Computed values

Crystal  Case  Theory  Remark  Segregation energy from a substitutional site in bulk Mo (negative if bound) [eV]
phosphorus solute at the Σ9 (221)[1-10] coincidence-site-lattice symmetric tilt boundary in bcc molybdenum  substituting on the most compressed Mo site, one solute atom per 0.89 nm²  r2SCAN  this method missed its lab check  -2.27